First-principles data

| Formula | Symmetry | Case | Theory | Result |
|---|---|---|---|---|
| As2SO2 | C2 | +3% biaxial strain in the (001) plane | GLLB-SC | calculated E_gap 4.33 eV |
| LuHI2 | P63/mmc | +1.6% uniaxial strain along [11-20] | rev-vdW-DF2 | atomic volume 25.4 Å3/atom |